At the DFT-r2SCAN level, a neutral oxygen vacancy in Ir7Ga5Ba20O44 in Pm (lattice site 1a (0.01 0 0.58), μ_O at the O-rich limit) shows an E_f of 2.30 eV.

At the DFT-r2SCAN level, a neutral carbon vacancy in Y3C4 in P4/mnc (C-rich environment, lattice site 8h, frac. coords 0.11 0.7 0) shows an E_f of 0.86 eV.

At the DFT-r2SCAN level, a neutral vanadium vacancy in V3SiC in Cmcm (4c site (0, 0.05, 0.25), under V-rich conditions) shows an E_f of 3.13 eV.

According to DFT-r2SCAN, a neutral barium vacancy in Sn3AuBa in I4mm (at the Ba-rich extreme) has an E_f of 2.98 eV.

According to DFT-r2SCAN, a neutral platinum vacancy in PtMn2Ti in P4/mmm (at the Pt-rich extreme) has an E_f of 4.03 eV.

At the DFT-r2SCAN level, a neutral silicon vacancy in C49-titanium disilicide (4c site (0, 0.44, 0.25), under Si-rich conditions) shows an E_f of 0.77 eV.

At the DFT-r2SCAN level, a neutral barium vacancy in Nb4Ba5O15 in P-3m1 (2d site at (1/3, 2/3, 0.57), Ba-rich limit) shows an E_f of 9.50 eV.

According to r²SCAN+rVV10, a neutral Zn vacancy in HgZnTe2 in I-42d (Zn-rich) has an E_f of 1.95 eV.